Computed values

Compound	Space group	Case	Method	Remark	Electron work function [eV]
NiCu$_4$Al$_5$ (101)	#123	5.8 Å thick film	DFT (PBEsol)	-	4.33
SrLaZn$_2$Si$_2$ (11-20)	#164	10.5 Å thick film	WC	-	3.13
Cu$_2$I$_3$ (010)	#9	18.4 Å thick film	BEEF-vdW	-	5.99
Mo$_2$Al (10-11)	#164	11.0 Å thick film	r2SCAN meta-GGA	-	3.89
Cu2ZnAl2	Pmmn	(100) surface, 6.1 Å film	DFT (PBEsol)	-	4.53
Ca4Zn2Al	R-3m	(0001) surface, 8.4 Å film	rMS-RPBEl	-	2.41
PtPdTe3Se	-	neutral Te vacancy (site 1 of 3) in a sheet, 24-atom cell	rVV10	doubtful	5.47
PtAu$_3$ (100)	#139	4.1 Å thick film	r2SCAN meta-GGA	-	5.51
Nb$_3$IrPt$_2$ (110)	#123	4.0 Å thick film	HISS	-	4.29
La8AuZn2	C2/m	(100) surface, 9.0 Å film	r2SCAN meta-GGA	-	2.90
Ti$_2$PSe$_2$	#166	nanosheet, number of layers: 1	HISS	-	5.42
niobium diphosphide (NbP$_2$)	#12	(110) facet, 9.0 Å thick film	HSE03	-	5.09